Q: What does r2SCAN+rVV10 with HSE06 band edges give for Co on Ga's site in GaAlSb2 (P-4m2) (an ordered alloy) (remark: this method missed its lab check)?
A: The highest stable defect charge state is 0.00 e and the lowest stable charge state is -1 e.

Q: What does HSE06 give for a tin substitutional on antimony in Al2SbAs (#115) (ordered phase of the alloy) (remark: a charge may not be stable; not checked against measurements)?
A: The highest stable defect charge state is 1 e.

Task: estimate the HSE06 result for lithium in an interstitial position in 3C-gallium monophosphide (remark: a lower state may be missing; this method missed its lab check).
Answer: highest stable defect charge state 1 e and lowest stable charge state 0.00 e

Task: estimate the DD-RSH-CAM result for a rhodium substitutional on magnesium in MgZn3Se4 (#215) (ordered phase of the alloy) (remark: a charge may not be stable).
Answer: highest stable defect charge state 2 e

Task: estimate the r2SCAN+rVV10 with HSE06 band edges result for a bismuth substitutional on tellurium in Mg3CdTe4 (#215) (ordered phase of the alloy) (remark: a charge may not be stable; this method missed its lab check).
Answer: highest stable defect charge state 3 e

Task: estimate the r2SCAN with HSE06 band edges result for chlorine in an interstitial position in rhombohedral lanthanum aluminium oxide (remark: a lower state may be missing; a charge may not be stable; a further charge may be stable; the carriers may be the host's own).
Answer: highest stable defect charge state 3 e

Task: estimate the HSE06 result for a molybdenum substitutional on zinc in cubic zinc monosulfide.
Answer: highest stable defect charge state 2 e and lowest stable charge state -1 e

Task: estimate the DD-RSH-CAM result for a silver substitutional on silicon in silicon carbodiimide nitride (#41) (remark: the carriers may be the host's own; a charge may not be stable; a further charge may be stable).
Answer: highest stable defect charge state 3 e

Q: What does HSE06 give for a tin substitutional on aluminum in Ga3AlP4 (#215) (ordered phase of the alloy) (remark: a further charge may be stable; this method missed its lab check)?
A: The highest stable defect charge state is 1 e and the lowest stable charge state is 0.00 e.

Task: estimate the DD-RSH-CAM result for H on Te's site in rhombohedral Bi2Te3 (R-3m) (on the 6c site with 3 Bi + 2 Te neighbours at a mean 3.36 Å) (remark: a charge may not be stable; this method missed its lab check).
Answer: highest stable defect charge state 1 e and lowest stable charge state -3 e

Q: What does r2SCAN with HSE06 band edges give for W on Al's site in luzonite Ga3AlAs4 (P-43m) (an ordered alloy)?
A: The highest stable defect charge state is 1 e and the lowest stable charge state is -1 e.

Task: estimate the r2SCAN with HSE06 band edges result for a ruthenium substitutional on germanium in rutile germanium(IV) oxide (remark: a further charge may be stable).
Answer: highest stable defect charge state 2 e and lowest stable charge state -1 e

Q: What does r2SCAN with HSE06 band edges give for a nickel substitutional on tantalum in ferroelectric lithium metatantalate (remark: a further charge may be stable; the carriers may be the host's own; a charge may not be stable; this method missed its lab check)?
A: The highest stable defect charge state is 3 e.

Task: estimate the DD-RSH-CAM result for palladium in an interstitial position in InAlP2 (#115) (remark: a lower state may be missing; a further charge may be stable; this method missed its lab check).
Answer: highest stable defect charge state 1 e and lowest stable charge state 0.00 e

Q: What does DD-RSH-CAM give for a copper substitutional on zinc in Zn4SeS3 (#215) (ordered phase of the alloy) (remark: a further charge may be stable; this method missed its lab check)?
A: The highest stable defect charge state is 0.00 e and the lowest stable charge state is -1 e.

Task: estimate the r2SCAN with HSE06 band edges result for hydrogen in an interstitial position in InAl3P4 (#215) (ordered phase of the alloy) (remark: a lower state may be missing).
Answer: highest stable defect charge state 1 e and lowest stable charge state -1 e

Q: What does r2SCAN+rVV10 with HSE06 band edges give for a bismuth substitutional on selenium in GeAsSe (#52) (remark: this method missed its lab check)?
A: The highest stable defect charge state is 1 e and the lowest stable charge state is -1 e.

Q: What does r2SCAN+rVV10 with HSE06 band edges give for platinum in an interstitial position in zinc-blende cadmium(II) telluride (#216) (remark: a lower state may be missing; a further charge may be stable)?
A: The highest stable defect charge state is 1 e and the lowest stable charge state is 0.00 e.

Q: What does HSE06 give for carbon in an interstitial position in wurtzite beryllium monoxide (#186) (remark: a lower state may be missing; this method missed its lab check)?
A: The highest stable defect charge state is 4 e and the lowest stable charge state is -2 e.

Q: What does r2SCAN with HSE06 band edges give for phosphorus in an interstitial position in tetraboron carbide (#8) (remark: a lower state may be missing; a further charge may be stable)?
A: The highest stable defect charge state is 3 e.

Task: estimate the HSE06 result for a palladium substitutional on bismuth in BiSbTe3 (#10) (ordered phase of the alloy) (remark: a further charge may be stable; this method missed its lab check).
Answer: highest stable defect charge state 0.00 e

Task: estimate the r2SCAN with HSE06 band edges result for Br on S's site in zinc-blende CdS (F-43m) (remark: a further charge may be stable; this method missed its lab check).
Answer: highest stable defect charge state 1 e and lowest stable charge state 0.00 e

Task: estimate the DD-RSH-CAM result for an aluminum substitutional on tin in dizinc stannate (#91) (remark: this method missed its lab check).
Answer: highest stable defect charge state 1 e and lowest stable charge state -1 e

Task: estimate the r2SCAN with HSE06 band edges result for Pb on Al's site in InAl3As4 (P-43m) (an ordered alloy) (remark: this method missed its lab check).
Answer: highest stable defect charge state 1 e and lowest stable charge state -1 e